compound & case & functional & remark & quadrupole interaction constant C_Q of the ⁷¹Ga nucleus [MHz] \\
\hline
amorphous InGaZnO4 (cooled at 3 K/ps) & Ga atom (bonded to 4 O at 1.78 to 1.89 Å), defect-free, quenched sample 8 & LAK on r2SCAN geometries & such values missed their lab check; a learned potential made the glass & 16.2 \\